We ran r2SCAN+U on CeNa5O4 (C2/m) and found that its permittivity at 633 nm (ε1) is 2.7 and its permittivity at 633 nm (ε2) is 2.6.